With HSE06 hybrid DFT, we obtain for H at an interstitial site in rutile titanium dioxide [P4_2/mnm] (remark: not checked against measurements) a zero-phonon energy for hole capture at a centre of charge 0 of 3.19 eV, a lattice reorganization energy λ (h⁺ capture, initial q = 0) of 0.80 eV, an average phonon energy for hole capture in charge state 0 of 81 meV, a Huang–Rhys factor (lower bound) for hole capture in the 0 charge state of 9.9, a classical nonradiative hole-trapping barrier (defect charge 0 before capture) of 1.76 eV and a luminescence band maximum for radiative capture of a hole by the defect with charge 0 of 2.38 eV.

Calculations on substitutional C on the O site in ferroelectric lithium tantalate with r²SCAN with HSE06 band edges yield a zero-phonon energy for hole capture at a centre of charge -2 of 3.38 eV, a lattice reorganization energy λ (h⁺ capture, initial q = -2) of 1.11 eV, an average phonon energy for hole capture in charge state -2 of 70 meV, a Huang–Rhys factor (lower bound) for hole capture in the -2 charge state of 15.9, a classical nonradiative hole-trapping barrier (defect charge -2 before capture) of 1.17 eV and a 300 K emission peak width (FWHM) for capture of a VBM hole by the -2 charge state of 0.70 eV.

With r²SCAN with HSE06 band edges, we obtain for interstitial Fe in beta-Ga2O3 [C2/m] (remark: a lower state may be missing; an unsure finite-size correction) a zero-phonon energy for hole capture at a centre of charge +2 of 2.24 eV, a lattice reorganization energy λ (h⁺ capture, initial q = +2) of 1.18 eV and a 300 K emission peak width (FWHM) for capture of a VBM hole by the +2 charge state of 0.67 eV.

Calculations on substitutional Cd on the Si site in low quartz (silica) with r²SCAN with HSE06 band edges + a polaron self-interaction correction (remark: an unsure finite-size correction) yield a zero-phonon line (ZPL) for electron capture at q = -1 of 3.50 eV, a reorganization energy for electron capture by the q = -1 defect of 1.54 eV, a mean phonon energy of the q → q − 1 electron-capture transition with q = -1 of 81 meV, a classical nonradiative multiphonon (NMP) barrier for electron capture in charge state -1 of 0.63 eV and a full width at half maximum of the emission band at room temperature for electron capture at charge -1 of 0.87 eV.

With DD-RSH-CAM, we obtain for substitutional Ag on the Sn site in rutile tin dioxide a zero-phonon line (ZPL) for electron capture at q = 0 of 2.29 eV, a reorganization energy for electron capture by the q = 0 defect of 1.02 eV, a mean phonon energy of the q → q − 1 electron-capture transition with q = 0 of 76 meV, a lower bound on the Huang–Rhys factor S for electron capture in charge state 0 of 13.4, a classical nonradiative multiphonon (NMP) barrier for electron capture in charge state 0 of 0.40 eV and an emission peak energy for radiative electron capture in charge state 0 of 1.27 eV.

With DD-RSH-CAM, we obtain for substitutional F on the O site in B-tantala [C2/c] (on the 8f site with 2 Ta neighbours at a mean 1.92 Å) (remark: this method missed its lab check on levels) a zero-phonon energy for hole capture at a centre of charge 0 of 5.13 eV, a lattice reorganization energy λ (h⁺ capture, initial q = 0) of 0.91 eV, an average phonon energy for hole capture in charge state 0 of 92 meV, a Huang–Rhys factor (lower bound) for hole capture in the 0 charge state of 10.0, a classical nonradiative hole-trapping barrier (defect charge 0 before capture) of 4.88 eV and a luminescence band maximum for radiative capture of a hole by the defect with charge 0 of 4.22 eV.

Calculations on Ar at an interstitial site in wurtzite aluminum nitride with HSE06 hybrid DFT (remark: the carriers may be the host's own; a lower state may be missing; not converged with the cell's size; this method missed its lab check on levels) yield a zero-phonon line (ZPL) for electron capture at q = +1 of 3.95 eV, a reorganization energy for electron capture by the q = +1 defect of 1.16 eV, a mean phonon energy of the q → q − 1 electron-capture transition with q = +1 of 86 meV, a lower bound on the Huang–Rhys factor S for electron capture in charge state +1 of 13.4, a classical nonradiative multiphonon (NMP) barrier for electron capture in charge state +1 of 1.68 eV and an emission peak energy for radiative electron capture in charge state +1 of 2.79 eV.

With r²SCAN with HSE06 band edges, we obtain for Cu at an interstitial site in wurtzite beryllium oxide (remark: a lower state may be missing; the carriers may be the host's own) a zero-phonon energy for hole capture at a centre of charge -1 of 7.36 eV, a lattice reorganization energy λ (h⁺ capture, initial q = -1) of 1.84 eV, an average phonon energy for hole capture in charge state -1 of 87 meV, a Huang–Rhys factor (lower bound) for hole capture in the -1 charge state of 21.2, a classical nonradiative hole-trapping barrier (defect charge -1 before capture) of 4.14 eV and a 300 K emission peak width (FWHM) for capture of a VBM hole by the -1 charge state of 0.98 eV.

With DD-RSH-CAM, we obtain for substitutional Mg on the Si site in 4H-silicon carbide [P6_3mc] (on the 2a site with 4 C neighbours at a mean 1.88 Å) (remark: a lower state may be missing) a zero-phonon line (ZPL) for electron capture at q = -1 of 1.96 eV, a reorganization energy for electron capture by the q = -1 defect of 0.34 eV, a mean phonon energy of the q → q − 1 electron-capture transition with q = -1 of 81 meV, a lower bound on the Huang–Rhys factor S for electron capture in charge state -1 of 4.2, a classical nonradiative multiphonon (NMP) barrier for electron capture in charge state -1 of 1.95 eV and an emission peak energy for radiative electron capture in charge state -1 of 1.62 eV.

Calculations on substitutional Mg on the B site in h-boron nitride with HSE06 hybrid DFT (remark: not checked against measurements) yield a zero-phonon line (ZPL) for electron capture at q = 0 of 3.51 eV, a reorganization energy for electron capture by the q = 0 defect of 0.66 eV, a mean phonon energy of the q → q − 1 electron-capture transition with q = 0 of 125 meV, a classical nonradiative multiphonon (NMP) barrier for electron capture in charge state 0 of 3.10 eV, an emission peak energy for radiative electron capture in charge state 0 of 2.86 eV and a full width at half maximum of the emission band at room temperature for electron capture at charge 0 of 0.68 eV.

With HSE06 hybrid DFT, we obtain for K at an interstitial site in m-hafnia (remark: the carriers may be the host's own; a lower state may be missing; this method missed its lab check on levels) a zero-phonon energy for hole capture at a centre of charge 0 of 5.24 eV, a lattice reorganization energy λ (h⁺ capture, initial q = 0) of 0.57 eV, an average phonon energy for hole capture in charge state 0 of 68 meV, a Huang–Rhys factor (lower bound) for hole capture in the 0 charge state of 8.4, a classical nonradiative hole-trapping barrier (defect charge 0 before capture) of 9.61 eV and a luminescence band maximum for radiative capture of a hole by the defect with charge 0 of 4.68 eV.

Calculations on Ni at an interstitial site in 2H-molybdenum disulphide with DD-RSH-CAM (remark: a lower state may be missing; a charge may not be stable; this method missed its lab check on levels) yield a zero-phonon energy for hole capture at a centre of charge +1 of 0.98 eV and a lattice reorganization energy λ (h⁺ capture, initial q = +1) of 0.88 eV.

Calculations on Ti at an interstitial site in zincblende aluminum antimonide with DD-RSH-CAM (remark: a lower state may be missing; a less sure level; this method missed its lab check on levels) yield a zero-phonon line (ZPL) for electron capture at q = +2 of 1.34 eV, a reorganization energy for electron capture by the q = +2 defect of 0.11 eV, a mean phonon energy of the q → q − 1 electron-capture transition with q = +2 of 34 meV, a lower bound on the Huang–Rhys factor S for electron capture in charge state +2 of 3.1, a classical nonradiative multiphonon (NMP) barrier for electron capture in charge state +2 of 3.62 eV and an emission peak energy for radiative electron capture in charge state +2 of 1.24 eV.

Calculations on Sr on Si's site in alpha-Si3N4 [P31c] (on the 6c site with 4 N neighbours at a mean 1.74 Å) with HSE06 hybrid DFT (remark: a charge may not be stable) yield a zero-phonon line (ZPL) for electron capture at q = -1 of 3.38 eV, a reorganization energy for electron capture by the q = -1 defect of 0.95 eV, a mean phonon energy of the q → q − 1 electron-capture transition with q = -1 of 89 meV, a lower bound on the Huang–Rhys factor S for electron capture in charge state -1 of 10.7, a classical nonradiative multiphonon (NMP) barrier for electron capture in charge state -1 of 1.53 eV and an emission peak energy for radiative electron capture in charge state -1 of 2.42 eV.

With HSE06 hybrid DFT, we obtain for Fe on Si's site in diamond cubic Si [Fd-3m] (remark: this method missed its lab check on levels) a zero-phonon energy for hole capture at a centre of charge -1 of 0.74 eV, a lattice reorganization energy λ (h⁺ capture, initial q = -1) of 0.07 eV, a luminescence band maximum for radiative capture of a hole by the defect with charge -1 of 0.67 eV and a 300 K emission peak width (FWHM) for capture of a VBM hole by the -1 charge state of 0.15 eV.

With r²SCAN with HSE06 band edges, we obtain for Ta at an interstitial site in CuAu-ordered Ga0.5Al0.5As (an ordered alloy) (remark: a lower state may be missing) a zero-phonon line (ZPL) for electron capture at q = +2 of 0.99 eV, a reorganization energy for electron capture by the q = +2 defect of 0.16 eV, a mean phonon energy of the q → q − 1 electron-capture transition with q = +2 of 26 meV, a lower bound on the Huang–Rhys factor S for electron capture in charge state +2 of 6.0, a classical nonradiative multiphonon (NMP) barrier for electron capture in charge state +2 of 1.12 eV and a full width at half maximum of the emission band at room temperature for electron capture at charge +2 of 0.22 eV.